Calculated properties

rhombohedral Hg<sub>4</sub>PbS<sub>4</sub>Se (R3m, rhombohedral) | optB88-vdW | formation energy per atom: -0.20 eV per atom